Calculated properties

AlGaCu2O4 (P-3m1, #164), (10-10) biaxial strain, ε∥ = +3.6%, ε⊥ = 0 / DFT-PBEsol / avg. NN distance rNN: 1.927 Å / minimum distance from Ga to its nearest neighbors: 1.990 Å / distance from Ga to its farthest first-shell neighbor: 2.027 Å
Al2NP (P3m1), +1.5% biaxial strain in the (0001) plane, other dimensions held / DFT-PBE / avg. NN distance rNN: 2.056 Å / minimum distance from N to its nearest neighbors: 1.920 Å / distance from N to its farthest first-shell neighbor: 2.104 Å
ZnCdLi2P2 (R3m, #160), (0001) biaxial strain, ε∥ = +2%, ε⊥ = 0 / DFT-PBEsol / avg. NN distance rNN: 2.506 Å / minimum distance from P to its nearest neighbors: 2.441 Å / distance from P to its farthest first-shell neighbor: 2.687 Å
Fe2MoB4 (Immm, #71), uniaxial strain ∥ [001]: +1.5%, transverse dimensions constant / DFT-PBEsol / avg. NN distance rNN: 1.947 Å / minimum distance from Mo to its nearest neighbors: 2.328 Å / distance from Mo to its farthest first-shell neighbor: 2.474 Å